Crystal	Case	Functional	Remark	EB(C 1s) − EB(C 1s of C bonded to 3 H and C in gaseous AlEt3) [eV]
amorphous SiO2 with 4.1 OH per nm²	C atom (in C2H5; bonded to 3 H and C) of reacted AlEt3 (split into C4H10Al (on O) and C2H5 (on Si)), coverage 0.69 per nm²	PBEsol ΔSCF on r2SCAN+rVV10 geometries	not checked against measurements; one small patch, and a learned potential made the glass; the surface is metastable, as it has a lower form; other products may be lower	-0.65